Calculated properties

V3Rb2O8 [P4bm] was studied in r²SCAN+U, where its mean electron mass equals 12.00 electron masses. Within r²SCAN+rVV10, Br3AsF6 [P-1] is found to have a mean electron mass of 6.20 electron masses.